[ωB97M-V//ωB97X-D3(BJ)] the product complex of the gas-phase ligand exchange Zn(C2H5)2 + AlI3 → Zn(C2H5)I + Al(C2H5)I2, singlet (remark: not checked against measurements): enthalpy at 298 K relative to the separated reactants = -148.3 kJ/mol
[DFT-r2SCAN] CoSi₂ (Fm3̄m, #225), Pt interstitial: relaxation volume (192-site supercell) = 12.1 Å³, distance from the defect atom to the nearest Si atom = 2.50 Å, Bader charge of the Pt defect atom = -1.20 e
[rev-vdW-DF2] decomposition of surface-bound NC(O)O to surface-bound CO₂ and nitrogen adatom on Cu(111): N-C distance in the transition state (breaking bond) = 2.03 Å, magnitude of the transition state's imaginary frequency (rigid slab) = 280 cm-1, net Bader charge on the adsorbate in the transition state = -1.12 e, zero-point correction to the forward barrier = -0.03 eV
[r²SCAN+rVV10] Ru3 cluster adsorbed on clean TaC(100), lowest form found, unreacted with the surface (remark: this method missed its lab check): binding energy per atom against isolated adatoms (positive if bound) = 0.68 eV, energy to detach one atom as an isolated adatom = 1.01 eV, energy per atom relative to the bulk metal = 1.38 eV, binding energy per atom against free atoms (positive if bound) = 5.29 eV